Computed values

Within r2SCAN molecular dynamics, one impact of a neutral 5 eV Cl atom on clean monoclinic HfO2(-111) surface (normally incident, aimed 0.80 Å from O at depth 1.2 Å and 1.59 Å from Hf at depth 1.2 Å, substrate temperature 0 K, depths relative to the highest substrate atom, negative above it) (remark: the total energy wasn't well conserved; one trajectory, not a mean) is found to have a potential energy change at 1.3 fs of -0.16 eV, a potential energy change at 13.1 fs of -0.36 eV, a potential energy change at 24.7 fs of -0.64 eV, a potential energy change at 36.2 fs of -0.33 eV, a potential energy change at 52.1 fs of 2.24 eV and a potential energy change at 59.9 fs of 2.97 eV.